{"formula": "Si dangling bond (backed by two Si and one O) with added O near the interface of HfO2/SiO2 on Si(001)", "case": "in the silicon, 0.6 Å away from interface 1 with SiO₂, top (001) face", "xc": "HSE", "remark": "one site in one model; shallow levels aren't counted; a lower structure may be missing; the passivant also bonds to other atoms; the defect moves or rebonds away from this site", "equilibrium charge state at EF = E_VBM of Si [e]": 1, "stable charge state at the Si CBM [e]": -1}
{"formula": "an O vacancy with added OH near the interface of Si4O5N2 on Si(001)", "case": "0.3 Å into the amorphous Si4O5N2 from interface 1", "xc": "TASK", "remark": "one site in one model; shallow levels aren't counted; a lower structure may be missing; its depth differs with its charge", "equilibrium charge state at EF = E_VBM of Si [e]": 0.00, "stable charge state at the Si CBM [e]": -1}
{"formula": "near-interfacial V_Si center in a Si₂N₂O-on-Si(001) stack", "case": "Si side of interface 1, 7.8 Å in, site bound to 4 Si", "xc": "TASK", "remark": "one site in one model; shallow levels aren't counted; a nearby site is lower; a lower state of another sort isn't counted", "equilibrium charge state at EF = E_VBM of Si [e]": 0.00, "stable charge state at the Si CBM [e]": -2}
{"formula": "H-containing Si vacancy near the interface of HfO₂ on (001) Si", "case": "in the silicon, 3.1 Å away from interface 1 with HfO₂, top (001) face", "xc": "TASK", "remark": "one site in one model; shallow levels aren't counted; the passivant doesn't stay bonded at the defect; includes a wider rearrangement of the stack; its rebonding leaves an atom further out short of a bond; its depth differs with its charge", "equilibrium charge state at EF = E_VBM of Si [e]": 3, "stable charge state at the Si CBM [e]": -1}